First-principles data

crystal  system  method  remark  result
bare Cu(111) surface  surface Cu atom (bonded to 9 Cu, and to Ru of the adsorbate; 0.1 Å above the adsorbate-free surface's top heavy atom; one of 3 alike) beside the adsorbed product of the step RuCp2 → Ru(C5H5)* + C5H5*, 1.14 nm⁻² coverage  r2SCAN+rVV10  the product may have lower forms  minimum Cu–Cu bond length 2.47 Å; longest Cu-Cu bond distance 2.59 Å; d(Cu–Ru_ads) 2.61 Å
reaction Ti(N(CH3)2)2* → Ti(N(CH3)2)* + N(CH3)2* on Si-terminated TiSi(210) (axes b < c < a)  -  harmonic transition-state theory on rev-vdW-DF2  this method missed its lab check on barriers; the saddle has no imaginary mode on a rigid slab  log10(kf/s⁻¹) at 200 °C 2.0; log10(kf/s⁻¹) at 300 °C 4.1; log10(kf/s⁻¹) at 400 °C 5.5; 300 °C reverse rate constant per site at unit coverages, log10(k/s⁻¹) 12.7